{"compound": "RbNb3Mo2O14", "space_group": "R-3m", "system": "(0001) surface, slab: large", "method": "the study of adsorption in HSE06+D4 (starting from r2SCAN's structures)", "adsorption energy of OH by HSE06+D4 [eV]": 2.53}
{"compound": "monoclinic Nb11AuLi60O60", "space_group": "P2/m, #10", "method": "DFT-r2SCAN", "density [g/cm³]": 3.38, "energy above competing phases [meV/atom]": 16, "cohesive energy [eV/atom]": 4.93}
{"compound": "Sc16Sb15Te", "space_group": "Im-3m", "method": "r2SCAN+rVV10", "energy of formation [eV/atom]": -1.16}
{"compound": "tetragonal ordered Ta4Ge0.5Si0.5Sb2N", "space_group": "I422, #97", "method": "DFT-r2SCAN", "net moment [μB/atom]": 0.00}